PBEsol on r2SCAN+rVV10 geometries predicts that a T-phase (P42/nmc) Hf0.5Zr0.5O2 (101) film with 6 layers of metal ions and vacuum on both sides (indexed on a 3.6 × 3.6 × 5.2 Å cell, Hf and Zr in alternate planes, with 2 H2O taken up on each face, doped with 2 La for Hf and 1 O vacancy per 45 Å² cell, dopants in the middle layers) (remark: not checked against measurements; the doped film is only metastable) has a dopant solution energy (source: hexagonal La2O3, sink: monoclinic HfO2) of -0.116 eV per La.
r2SCAN on r2SCAN+rVV10 geometries gives a free-standing (001) film of 6 cation layers cut from monoclinic (P21/c) ZrO2 (2×1 cell, bare, doped with 1 La for Zr and 1 interstitial H per 54 Å² cell, dopants in the second cation layer) (remark: not checked against measurements) a solution energy relative to hexagonal La2O3, H2O and monoclinic ZrO2 of -0.636 eV per La and a doping-induced change in the vacuum level difference (dopant-side surface minus opposite surface) of -0.31 eV.